Simulation summary

According to rev-vdW-DF2, SiH3N(CH3)2 adsorbed on Si-terminated tetragonal MoSi2(112) precovered with 3.6 (Cp) per nm² (1.65 nm² cell) (remark: the search may have missed a lower arrangement of the layer) has a C–N bond length in the adsorbate of 1.45 angstrom, a N–Si bond length in the adsorbate of 1.73 angstrom and a maximum Si–H bond distance in the adsorbate of 1.50 angstrom.